DFT results

We ran HSE on B impurity on a mixed (Ge,Si) site at the interface between PtSi(110) and Si₀.₅Ge₀.₅(111) (1.25 x 10^14 cm^-2) (remark: an idealized interface; the same calculation in r2SCAN failed its lab check) and found that its energy relative to the main interface site (in place of Si, in the interior of Si0.5Ge0.5) is 0.66 eV, its energy relative to the main interface site (in place of Ge, in the third atomic layer of Si0.5Ge0.5) is 0.44 eV, its energy relative to the main interface site (in place of Si, in the first atomic layer of PtSi) is 0.00 eV and its energy relative to the main interface site (in place of Si, in the interior of PtSi) is 1.02 eV.

We ran HSE on Cu as an interstitial at the interface of Ge on Si(111) (1.95×10¹⁴ per cm²) (remark: another sort of site lies lower) and found that its energy relative to the main interface site (as an interstitial, in the interior of Si) is -0.01 eV, its energy relative to the main interface site (as an interstitial, in the interface) is 0.00 eV, its energy relative to the main interface site (in place of Ge, in the second atomic layer of Ge) is -0.23 eV and its energy relative to the main interface site (as an interstitial, in the interior of Ge) is 0.44 eV.

When the AlAs/GaAs(001) heterostructure with an interfacial As atom replaced by P (1.56 x 10^14 cm^-2) is calculated with r²SCAN, the energy relative to the main interface site (in place of As, in the interior of GaAs) is 0.11 eV, the energy relative to the main interface site (in place of As, in the seventh atomic layer of GaAs) is 0.11 eV, the energy relative to the main interface site (in place of As, in the third atomic layer of GaAs) is 0.11 eV, the energy relative to the main interface site (in place of As, in the first atomic layer of GaAs) is 0.05 eV, the energy relative to the main interface site (in place of As, in the second atomic layer of AlAs) is 0.00 eV and the energy relative to the main interface site (in place of As, in the interior of AlAs) is 0.00 eV.

We ran HSE on substitutional P on the Ge/Si site at the CoSi₂(001)/Si₀.₅Ge₀.₅(001) interface (1.62 x 10^14 cm^-2) (remark: the contact is strongly strained; an idealized interface; the same calculation in r2SCAN failed its lab check) and found that its energy relative to the main interface site (in place of Ge, in the interior of Si0.5Ge0.5) is 1.23 eV, its energy relative to the main interface site (in place of Si, in the third atomic layer of Si0.5Ge0.5) is 0.87 eV, its energy relative to the main interface site (in place of Si, in the first atomic layer of CoSi2) is 0.00 eV and its energy relative to the main interface site (in place of Si, in the interior of CoSi2) is 0.47 eV.

We ran HSE on Pt_Ni substitutional defect at the NiSi₀.₅Ge₀.₅(010)/Si₀.₅Ge₀.₅(001) heterointerface (1.62 x 10^14 cm^-2) (remark: an idealized interface; the same calculation in r2SCAN failed its lab check) and found that its energy relative to the main interface site (in place of Ni, in the second atomic layer of NiSi0.5Ge0.5) is 0.00 eV and its energy relative to the main interface site (in place of Ni, in the interior of NiSi0.5Ge0.5) is 0.38 eV.

We ran r²SCAN on W_Ti substitutional defect at the Si(001)/C49-TiSi₂(010) interface (1.69 x 10^14 cm^-2) (remark: the contact is strongly strained; an idealized interface; this method failed its lab check) and found that its energy relative to the main interface site (as an interstitial, in the interior of Si) is 4.11 eV, its energy relative to the main interface site (in place of Ti, in the second atomic layer of C49-TiSi2) is 0.00 eV and its energy relative to the main interface site (in place of Ti, in the interior of C49-TiSi2) is 0.91 eV.

We ran HSE on the In₀.₅Al₀.₅As/In₀.₅Ga₀.₅As(001) heterojunction with an interfacial F interstitial (1.44 x 10^14 cm^-2) and found that its energy relative to the main interface site (as an interstitial, in the interior of In0.5Ga0.5As) is 0.74 eV, its energy relative to the main interface site (as an interstitial, in the interface) is 0.00 eV and its energy relative to the main interface site (as an interstitial, in the interior of In0.5Al0.5As) is 0.05 eV.

When H_i at the SiO₂/Si(110) interface (abrupt interface model) (1.59 x 10^14 cm^-2) is calculated with HSE (remark: another sort of site lies lower; a nearly equal site gives another shift; energies inside the oxide are probably several eV too high; an idealized interface; this method failed its lab check), the energy relative to the main interface site (as an interstitial, in the interior of Si) is 0.23 eV, the energy relative to the main interface site (as an interstitial, in the interface) is 0.00 eV, the energy relative to the main interface site (in place of O, in the interface) is -1.37 eV and the energy relative to the main interface site (as an interstitial, in the interior of SiO2) is 0.78 eV.

When the Si₀.₅Ge₀.₅/Si(110) heterostructure with an interfacial Ge or Si atom replaced by Ga (1.19 x 10^14 cm^-2) is calculated with r²SCAN (remark: the alloy is an ordered stand-in), the energy relative to the main interface site (in place of Si, in the second atomic layer of Si0.5Ge0.5) is 0.00 eV, the energy relative to the main interface site (in place of Ge, in the second atomic layer of Si0.5Ge0.5) is 0.02 eV, the energy relative to the main interface site (in place of Ge, in the interior of Si0.5Ge0.5) is -0.02 eV and the energy relative to the main interface site (in place of Si, in the interior of Si0.5Ge0.5) is -0.04 eV.

When the In₀.₅Al₀.₅As/In₀.₅Ga₀.₅As(001) heterostructure with an interfacial As atom replaced by Te (1.44 x 10^14 cm^-2) is calculated with r²SCAN, the energy relative to the main interface site (in place of As, in the interior of In0.5Ga0.5As) is -0.08 eV, the energy relative to the main interface site (in place of As, in the seventh atomic layer of In0.5Ga0.5As) is -0.07 eV, the energy relative to the main interface site (in place of As, in the third atomic layer of In0.5Ga0.5As) is 0.00 eV, the energy relative to the main interface site (in place of As, in the first atomic layer of In0.5Ga0.5As) is 0.09 eV, the energy relative to the main interface site (in place of As, in the second atomic layer of In0.5Al0.5As) is 0.20 eV and the energy relative to the main interface site (in place of As, in the interior of In0.5Al0.5As) is 0.26 eV.

We ran HSE on Ti₃SiC₂(0001)/4H-SiC(0001) contact with La replacing Ti at the interface (3.05 x 10^14 cm^-2) (remark: a lone dopant may differ; an idealized interface; the same calculation in r2SCAN failed its lab check on Si and Ge) and found that its energy relative to the main interface site (in place of Ti, in the first atomic layer of Ti3SiC2) is 0.00 eV and its energy relative to the main interface site (in place of Ti, in the interior of Ti3SiC2) is -0.46 eV.

When the Si₀.₇₅Ge₀.₂₅/Si(001) heterostructure with an interfacial Ge or Si atom replaced by Se (1.69 x 10^14 cm^-2) is calculated with HSE (remark: the alloy is an ordered stand-in), the energy relative to the main interface site (in place of Si, in the interior of Si) is 0.05 eV, the energy relative to the main interface site (in place of Si, in the third atomic layer of Si) is 0.05 eV, the energy relative to the main interface site (in place of Ge, in the second atomic layer of Si0.75Ge0.25) is 0.00 eV and the energy relative to the main interface site (in place of Ge, in the interior of Si0.75Ge0.25) is -0.01 eV.

We ran HSE on Sb substituting for Ge at the NiGe(212)/Ge(001) interface (1.55 x 10^14 cm^-2) (remark: the contact is strongly strained; an idealized interface; the same calculation in r2SCAN failed its lab check) and found that its energy relative to the main interface site (in place of Ge, in the interior of Ge) is 1.17 eV, its energy relative to the main interface site (in place of Ge, in the third atomic layer of Ge) is 0.42 eV, its energy relative to the main interface site (in place of Ge, in the first atomic layer of Ge) is 0.00 eV and its energy relative to the main interface site (in place of Ge, in the interior of NiGe) is 0.49 eV.

We ran r²SCAN on Sb substituting for Si at the HfSi₂(010)/Si(001) interface (1.69 x 10^14 cm^-2) (remark: the contact is strongly strained; an idealized interface; this method failed its lab check) and found that its energy relative to the main interface site (in place of Si, in the third atomic layer of HfSi2) is 0.23 eV and its energy relative to the main interface site (in place of Si, in the interior of HfSi2) is -0.14 eV.

We ran HSE on the GeO₂/Ge(001) heterojunction with Te replacing an interfacial Ge atom (1.55 x 10^14 cm^-2) (remark: energies inside the oxide are probably several eV too high; a lone dopant may differ; an idealized interface; this method failed its lab check) and found that its energy relative to the main interface site (in place of Ge, in the interior of Ge) is 1.58 eV, its energy relative to the main interface site (in place of Ge, in the second atomic layer of Ge) is 0.00 eV and its energy relative to the main interface site (in place of Ge, in the interior of GeO2) is 2.50 eV.

When H as an interstitial at the interface of Ti(0001) on 4H-SiC(0001) (3.05×10¹⁴ per cm²) is calculated with r²SCAN (remark: the contact is strongly strained; an idealized interface; this method failed its lab check on Si and Ge), the energy relative to the main interface site (as an interstitial, in the interior of 4H-SiC) is 3.56 eV, the energy relative to the main interface site (as an interstitial, in the interface) is 0.00 eV and the energy relative to the main interface site (as an interstitial, in the interior of Ti) is 0.12 eV.